First-principles data

Pt7Mg (space group Fm-3m) by r2SCAN meta-GGA (remark: without LO-TO splitting) → top zone-centre optical mode 270 cm⁻¹
Ca2BiTaO6 (space group R-3) by r2SCAN meta-GGA (remark: without LO-TO splitting) → top zone-centre optical mode 758 cm⁻¹